Crystal	System	Method	Remark	Shortest bond from adsorbate H to surface Ge [Å]
atomic H adsorbed on Ge(100)-(2×1), with one SH and one H on each dimer, and every SH on the same side of the row	θ = 0.78 nm⁻²	r2SCAN+rVV10	a bond of the surface opens	1.54